{"compound": "ZrS3 (zirconium trisulphide)", "space_group": "P21/m, no. 11", "system": "-3.6% biaxial strain in the (001) plane, other dimensions held", "method": "LDA", "E_strain [meV atom⁻¹]": 29.22, "avg. in-plane stress (+ = tension) [GPa]": -7.220}
{"compound": "MgSnPbAs2", "space_group": "Cm", "method": "HSE06", "mean atomic volume [Å³/atom]": 25.6}
{"compound": "SrLaNaSSe2", "space_group": "Cmcm", "method": "vdW-DF-C09", "hole conductivity effective mass (directional harmonic mean) [m₀]": 0.870}
{"compound": "Ta4Nb4CoRu", "space_group": "Cmmm, no. 65", "method": "r2SCAN+rVV10", "total magnetic moment per atom [Bohr magnetons per atom]": 0.11}
{"compound": "TaW", "space_group": "P4/nmm, no. 129", "method": "GGA-PBEsol", "near-Fermi-level density of states (DOS, window half-width ≈ 0.2 eV) [states/eV per atom]": 0.613, "avg. Fermi velocity v_F [10⁵ m/s]": 7.097, "G_VRH [GPa]": 106.1, "VRH Young's modulus [GPa]": 280.4, "elastic stiffness c11 [GPa]": 421.6, "elastic stiffness c12 [GPa]": 187.3}
{"compound": "Pd3AgCu2", "space_group": "P-3m1, no. 164", "method": "vdW-DF-cx", "calculated E_gap [eV]": 0.00}
{"compound": "MgRhPdGa", "space_group": "F-43m, no. 216", "method": "r2SCAN+SOC", "E_f [eV atom⁻¹]": -0.72}
{"compound": "SnHfSi2O8", "space_group": "P2/m, no. 10", "system": "on the lattice of SnGeSi2O8", "method": "r2SCAN+rVV10", "calculated minimum direct band gap [eV]": 2.840}
{"compound": "KO (dipotassium peroxide)", "space_group": "P42/mnm, no. 136", "method": "GGA-PBEsol", "photon energy at which the absorption coefficient reaches 10 μm⁻¹ [eV]": 5.197, "reflectivity at 589 nm [%]": 7.692, "index of refraction at 589 nm": 1.757, "Im(ñ) at 589 nm": 0.110, "index of refraction at 193 nm": 1.681, "Im(ñ) at 193 nm": 0.275}
{"compound": "AlGa3AsSb3", "space_group": "Pmm2, no. 25", "method": "LDA", "E_f [eV atom⁻¹]": -0.19}
{"compound": "NaFeSe2", "space_group": "I-4m2, no. 119", "method": "MACE-MPA-0 (machine-learned potential)", "remark": "not the ground state", "elastic stiffness c11 [GPa]": 44.92, "elastic stiffness c12 [GPa]": 22.72, "elastic stiffness c13 [GPa]": 28.94, "elastic stiffness c33 [GPa]": 45.87, "elastic stiffness c44 [GPa]": -2.60}
{"compound": "ordered Hf0.8Zr0.2", "space_group": "I4/m, no. 87", "method": "HSE06", "K_0 [GPa]": 99}
{"compound": "FeAl3", "space_group": "P42/mnm", "system": "on the lattice of FeIn3", "method": "HSE06", "calculated E_gap [eV]": 0.84}
{"compound": "Ti4ZnInP2", "space_group": "P-6m2, no. 187", "method": "GGA-PBEsol", "K_0 [GPa]": 108}
{"compound": "rhombohedral C3S", "system": "-0.5% uniaxial strain along [0001]", "experiment": "unstrained Ca3SiO5 (hatrurite, R3m): refractive index 1.718 (at 589 nm, along c), size of the birefringence 0.006 (at 589 nm, approximate value, natural mineral)", "method": "GGA-PBEsol", "min. optical phonon freq. at Γ (imag. as negative) [cm⁻¹]": 69.54, "mean high-frequency relative permittivity": 3.281, "polarization-averaged long-wavelength refractive index": 1.811, "optical anisotropy Δn (n_e − n_o)": 0.002}
{"compound": "Ag2ZnPbTe4", "space_group": "I-42m, no. 121", "system": "at 3 GPa", "method": "GGA-PBEsol", "mean atomic volume [Å³/atom]": 30.2}
{"compound": "Sr2PbO4", "space_group": "I4/mmm", "system": "on the lattice of Sr2GeO4", "method": "r²SCAN", "remark": "without LO-TO splitting", "maximum zone-center phonon frequency (no LO-TO splitting) [cm⁻¹]": 1075}
{"compound": "In4GaP4Sb", "space_group": "Imm2, no. 44", "system": "at 6 GPa", "method": "GGA-PBEsol", "remark": "without LO-TO splitting", "maximum zone-center phonon frequency (no LO-TO splitting) [cm⁻¹]": 354}
{"compound": "TaW3Mo4", "space_group": "Pmm2, no. 25", "method": "PET-OMAD-S (machine-learned potential)", "G_VRH [GPa]": 106.1, "VRH Young's modulus [GPa]": 281.1, "Poisson's ratio from the Hill-averaged bulk and shear moduli": 0.325, "polycrystalline longitudinal sound velocity [km s⁻¹]": 5.314, "S-wave velocity of the polycrystalline material [km s⁻¹]": 2.705, "elastic-constant Debye temperature T_D [K]": 358.3}
{"compound": "KAuC2", "space_group": "P4/mmm, no. 123", "method": "GGA-PBEsol", "max. Γ phonon freq. (computed cell) [cm⁻¹]": 1990}
{"compound": "Ga5AlP4As2", "space_group": "P3m1, no. 156", "method": "GFN1-xTB (tight binding)", "mean atomic volume [Å³/atom]": 23.9}
{"compound": "SrAg2S2", "space_group": "P-3m1", "method": "HSE12", "mean atomic volume [Å³/atom]": 22.4}
{"compound": "Sr2CoZnO2Se2", "space_group": "P3m1, no. 156", "system": "-0.5% uniaxial strain along [11-20]", "method": "r²SCAN", "remark": "not the ground state", "maximum site-projected spin moment [Bohr magnetons]": 2.337, "E_strain [meV atom⁻¹]": 0.135, "axial stress under uniaxial loading (tensile positive) [GPa]": -0.423}
{"compound": "CdTlAsSe", "space_group": "R3m", "method": "MVS", "hole conductivity effective mass (directional harmonic mean) [m₀]": 0.125}